First-principles data

Crystal & Symmetry & Functional & Result \\
\hline
hexagonal B$_{2}$Ni$_{13}$Y$_{3}$ & P6/mmm & r2SCAN & avg. Bader vol. (Y) 13.9 Å3; avg. Bader vol. (Ni) 12.9 Å3; avg. Bader vol. (B) 7.8 Å3 \\
orthorhombic AuBa$_{2}$S$_{5}$Zr & Cmc2$_{1}$ & r2SCAN+rVV10 & bulk modulus 50 GPa \\
Ba4AsSe2I & P2/m & r2SCAN+rVV10 & CBM effective mass 0.42 m₀ \\
monoclinic Rb$_{2}$S$_{4}$Te & C2/m & r2SCAN+rVV10 & formation enthalpy -0.8 eV per atom \\
orthorhombic Br$_{5}$K$_{4}$Tl & Immm & r2SCAN shifted to the HSE06 gap with spin–orbit coupling & long-wavelength refractive index 1.75; high-frequency dielectric constant ε$_{∞}$ 3.06; n(589 nm) 1.80; long-wavelength birefringence 0.033; Δn at 589 nm 0.049; Abbe number V$_{d}$ 21 \\
monoclinic Ni$_{5}$RuTi$_{6}$ & C2/m & r2SCAN & electron occupation of the 3d subshell per titanium atom 2.9; centroid of the occupied Ti 3d PDOS (E$_{F}$ = 0) -2.26 eV; electron occupation of the 3d subshell per nickel atom 8.8; centroid of the occupied Ni 3d PDOS (E$_{F}$ = 0) -2.55 eV; electron occupation of the 4d subshell per ruthenium atom 7.4; centroid of the occupied Ru 4d PDOS (E$_{F}$ = 0) -3.03 eV \\
cubic Ca$_{2}$PdPt & Fm-3m & r2SCAN & density of states at the Fermi energy 0.21 per eV per atom \\
Tb3Ir4Ge13 & Pm-3n & r2SCAN & mean Bader charge on terbium atoms 1.65 e; mean Bader charge on iridium atoms -1.16 e; mean Bader charge on germanium atoms -0.02 e \\